Within B2GP-PLYP-D3(BJ)//ωB97X-D3(BJ), the gas-phase dissociation TiCpF2 → TiCpF + F (remark: not checked against measurements) is found to have a bond dissociation energy (BDE) at 0 K of 6.13 eV.
Within ωB97M-V//ωB97X-D3(BJ), the Y + Cl dissociation channel of the isolated YCl molecule (remark: not checked against measurements; an atom's spin-orbit lowering may be too small) is found to have a bond dissociation energy (BDE) at 0 K of 5.22 eV.